- TiGe3O8 (space group P2/m), neutral O vacancy (site 3 of 4), 48-atom cell: r2SCANh calculated largest energy gap near the Fermi level 1.783 eV, calculated highest occupied to lowest unoccupied eigenvalue gap 1.783 eV
- tetragonal MgCd2Zn2O5 (space group I-4m2, no. 119), neutral point defect Vac_O (next to 4 Zn), 50-atom supercell: HSE06 hybrid DFT calculated largest energy gap near the Fermi level 1.581 eV, calculated highest occupied to lowest unoccupied eigenvalue gap 1.581 eV
- monoclinic titanium(II) bromide (space group C2/m, no. 12), neutral point defect Vac_Br (site 2 of 2), 36-atom supercell: HSE06+D3(BJ) (remark: doubtful: the cells may be in different spin or electronic states, so their differences needn't come from the stated change) calculated largest energy gap near the Fermi level 0.920 eV
- orthorhombic ditantalum pentoxide (space group Pmmn, no. 59): EV93 calculated largest energy gap near the Fermi level 2.676 eV, calculated highest occupied to lowest unoccupied eigenvalue gap 2.676 eV; vs observed: Ta2O5 (phase not stated): band gap 4.0 eV (approximate)